DFT results

* Nb5Ru in #65: LDA density of states N(E) averaged over approximately EF ± 0.2 eV 0.768 states/eV per atom
* Ca2InNPd in #123: mBEEF density of states N(E) averaged over approximately EF ± 0.2 eV 0.680 states/eV per atom
* Mg3Ir2RhIn3 in P-62m: HSE06 density of states N(E) averaged over approximately EF ± 0.2 eV 0.366 states/eV per atom
* HfRu2B2 in I4/mmm, at 12 GPa: HISS+SOC density of states N(E) averaged over approximately EF ± 0.2 eV 0.300 states/eV per atom